Simulation summary

An O atom (bonded to 2 Ga and 1 Zn; 3.47 Å from the defect) at interstitial H (charge -1; as a hydroxyl; nearest metals Ga at 2.3 Å, Ga at 2.4 Å, Ga at 2.6 Å, Ga at 2.7 Å and Zn at 3.1 Å) in non-crystalline Ga-Zn oxide of metal composition Ga:Zn = 5:1 was studied in LAK on r²SCAN geometries (remark: such values missed their lab check; a learned potential made the glass; metals trap two of the electrons), where its ¹⁷O C_Q equals 5.84 MHz.
Within LAK on r²SCAN geometries, an O atom (bonded to 3 Ga; 1.68 Å from the defect) at an O vacancy with one H 3.4 Å away (charge +1; as H on metal; the missing O was bonded to 1 In and 3 Ga; the metals nearest to the vacant site are Ga at 1.8 Å, Ga at 2.0 Å, Ga at 2.2 Å, In at 2.7 Å and Ga at 3.3 Å) in amorphous In-Ga oxide (In:Ga = 1:2) (remark: such values missed their lab check; a learned potential made the glass) is found to have a ¹⁷O C_Q of 6.41 MHz.
An O atom (bonded to 2 In and 2 Zn; to 3 In and 1 Zn without the defect; 2.76 Å from the defect) at an O vacancy holding two H (charge 0; as two H on metals; the missing O was bonded to 3 In; nearest metals In at 1.8 Å, In at 2.2 Å, In at 2.3 Å, In at 3.1 Å and In at 3.3 Å) in non-crystalline In-Zn oxide of metal composition In:Zn = 5:1 was studied in HSE06 on r²SCAN geometries (remark: such values missed their lab check; a learned potential made the glass; includes a lasting rearrangement of the glass), where its ¹⁷O C_Q equals 3.29 MHz.
An O atom (neighbours Zn at 1.77 Å (which has 2 O), Zn at 1.91 Å (4 O), Zn at 1.92 Å (4 O); 3.07 Å from the defect) at an O vacancy (charge +2; the missing O was bonded to 1 Ga and 2 Zn; nearest metals Ga at 1.8 Å, Zn at 2.1 Å, Zn at 2.5 Å, Zn at 3.2 Å and Zn at 3.6 Å) in non-crystalline Ga-Zn oxide of metal composition Ga:Zn = 1:5 was studied in r2SCAN (remark: such values missed their lab check; a learned potential made the glass; the sign means little, as η is near 1), where its ¹⁷O C_Q equals 3.66 MHz and its η_Q equals 0.99.
Within LAK on r²SCAN geometries, an O atom (bonded to 1 In, 1 Ga and 1 Zn; 3.16 Å from the defect) at an O vacancy (charge +2; the missing O was bonded to 2 Ga and 2 Zn; nearest metals Ga at 2.1 Å, Zn at 2.2 Å, Zn at 2.5 Å, Ga at 2.6 Å and Ga at 3.4 Å) in amorphous phase of In-Ga-Zn-O with 1:2:1 cation stoichiometry (remark: such values missed their lab check; a learned potential made the glass) is found to have a ¹⁷O C_Q of 4.00 MHz.
Within r2SCAN, an O atom (bonded to 2 Ga and 2 Zn; 2.66 Å from the defect) at an O vacancy with one H 3.5 Å away (charge -1; as H on metal; the missing O was bonded to 1 In and 3 Zn; the metals nearest to the vacant site are In at 1.6 Å, In at 1.8 Å, Zn at 2.0 Å, Zn at 3.6 Å and In at 3.9 Å) in amorphous InGaZnO4 (cooled at 270 K/ps) (remark: such values missed their lab check; a learned potential made the glass; metals trap two of the electrons, and in HSE06 such forms are almost never as stable as charge +1; includes a lasting rearrangement of the glass; the sign means little, as η is near 1) is found to have a ¹⁷O C_Q of -2.58 MHz and a η_Q of 0.96.
An O atom (bonded to 3 In; to 4 In without the defect; 2.64 Å from the defect) at an O vacancy (charge +2; the missing O was bonded to 4 In; nearest metals In at 2.3 Å, In at 2.5 Å, In at 2.5 Å, In at 3.1 Å and In at 3.6 Å) in amorphous In-Ga-Zn oxide (In:Ga:Zn = 10:1:1) was studied in HSE06 on r²SCAN geometries (remark: such values missed their lab check; a learned potential made the glass; the sign means little, as η is near 1), where its ¹⁷O C_Q equals -4.05 MHz.
An O atom (neighbours Ga at 1.87 Å (which has 4 O), Ga at 1.87 Å (4 O), Ga at 2.07 Å (3 O); 3.14 Å from the defect) at an O vacancy (charge 0; the missing O was bonded to 3 Ga; nearest metals Ga at 1.4 Å, Ga at 1.5 Å, Ga at 2.8 Å, Ga at 3.4 Å and Ga at 3.6 Å) in non-crystalline Ga-Zn oxide of metal composition Ga:Zn = 2:1 was studied in LAK on r²SCAN geometries (remark: such values missed their lab check; a learned potential made the glass; includes a lasting rearrangement of the glass), where its ¹⁷O C_Q equals 5.58 MHz and its η_Q equals 0.42.
Within HSE06 on r²SCAN geometries, an O atom (bonded to 3 Ga; 3.16 Å from the defect) at an O vacancy (charge 0; the missing O was bonded to 1 Ga and 2 Zn; nearest metals Ga at 1.5 Å, Zn at 1.6 Å, Zn at 1.7 Å, Zn at 3.5 Å and Zn at 3.6 Å) in non-crystalline Ga-Zn oxide of metal composition Ga:Zn = 1:1 (remark: such values missed their lab check; a learned potential made the glass) is found to have a ¹⁷O C_Q of 6.05 MHz.
Within LAK on r²SCAN geometries, an O atom (bonded to 4 In at 2.14 to 2.28 Å) in amorphous phase of In-Ga-Zn-O with 4:1:1 cation stoichiometry (no defects, quench #7) (remark: such values missed their lab check; a learned potential made the glass) is found to have a ¹⁷O C_Q of -2.15 MHz.
An O atom (bonded to 2 In and 2 Zn; 3.59 Å from the defect) at an O vacancy (charge +2; the missing O was bonded to 1 In and 4 Zn; nearest metals Zn at 2.0 Å, Zn at 2.1 Å, Zn at 2.3 Å, In at 2.4 Å and Zn at 3.0 Å) in non-crystalline In-Zn oxide of metal composition In:Zn = 1:3 was studied in HSE06 on r²SCAN geometries (remark: such values missed their lab check; a learned potential made the glass; includes a lasting rearrangement of the glass; the sign means little, as η is near 1), where its ¹⁷O C_Q equals 1.16 MHz.
An O atom (bonded to 2 In and 2 Zn at 1.90 to 2.39 Å) in amorphous phase of In-Ga-Zn-O with 1:1:2 cation stoichiometry (no defects, quench #8) was studied in LAK on r²SCAN geometries (remark: such values missed their lab check; a learned potential made the glass), where its ¹⁷O C_Q equals 1.96 MHz.
Within r2SCAN, an O atom (bonded to 1 Ga and 3 Zn; 3.74 Å from the defect) at an O vacancy (charge +2; the missing O was bonded to 4 Zn; nearest metals Zn at 1.9 Å, Zn at 2.1 Å, Zn at 2.4 Å, Zn at 3.0 Å and Zn at 3.3 Å) in amorphous Ga-Zn oxide (Ga:Zn = 1:2) (remark: such values missed their lab check; a learned potential made the glass) is found to have a ¹⁷O C_Q of 3.41 MHz and a η_Q of 0.58.
Within r2SCAN, an O atom (bonded to 1 Ga and 2 Zn; 3.11 Å from the defect) at an O vacancy holding one H (charge -1; as H on metal; the missing O was bonded to 2 In, 1 Ga and 1 Zn; nearest metals In at 1.8 Å, In at 2.2 Å, Ga at 2.4 Å, Zn at 2.8 Å and Zn at 3.4 Å) in amorphous phase of In-Ga-Zn-O with 2:1:3 cation stoichiometry (remark: such values missed their lab check; a learned potential made the glass; it may ionize in a larger cell; metals trap two of the electrons, and in HSE06 such forms are almost never as stable as charge +1; includes a lasting rearrangement of the glass) is found to have a ¹⁷O C_Q of 3.12 MHz and a η_Q of 0.49.
An O atom (bonded to 1 In and 3 Zn; 3.21 Å from the defect) at interstitial H (charge -1; as a hydroxyl; nearest metals Zn at 2.7 Å, In at 2.7 Å, Zn at 2.8 Å, Zn at 3.1 Å and Zn at 3.1 Å) in amorphous In-Zn oxide (In:Zn = 1:2) was studied in LAK on r²SCAN geometries (remark: such values missed their lab check; a learned potential made the glass; it may ionize in a larger cell; metals trap two of the electrons, and in HSE06 such forms are almost never as stable as charge +1; includes a lasting rearrangement of the glass), where its ¹⁷O C_Q equals -1.70 MHz.
Within LAK on r²SCAN geometries, an O atom (neighbours Ga at 1.78 Å (which has 3 O), Ga at 1.88 Å (5 O), Zn at 1.93 Å (5 O); 2.77 Å from the defect) at an O vacancy holding one H (charge -1; as H on metal; the missing O was bonded to 3 Ga; nearest metals Ga at 1.6 Å, Ga at 1.7 Å, Ga at 2.1 Å, Ga at 3.4 Å and Ga at 3.5 Å) in amorphous phase of In-Ga-Zn-O with 1:4:1 cation stoichiometry (remark: such values missed their lab check; a learned potential made the glass; metals trap two of the electrons, and in HSE06 such forms are almost never as stable as charge +1) is found to have a ¹⁷O C_Q of 4.42 MHz and a η_Q of 0.70.